{"compound": "amorphous InGaZnO4 quenched at 270 K/ps", "system": "In atom (bonded to 6 O; 3.90 Å from the defect) at interstitial H (charge +1; as a hydroxyl; nearest metals Ga at 2.3 Å, Ga at 2.5 Å, In at 3.2 Å, Ga at 3.4 Å and In at 3.5 Å)", "method": "DFT (r2SCAN)", "remark": "not checked against measurements; a learned potential made the glass; includes a lasting rearrangement of the glass; without the cell's charged background, about 0.2 eV higher per unit of positive charge; with the core hole its sign may differ", "In 1s BE shift (initial state only) vs. mean In BE of the defect-free film [eV]": 0.54, "initial-state ΔBE(In 1s) vs. the same atom without the defect [eV]": 0.04}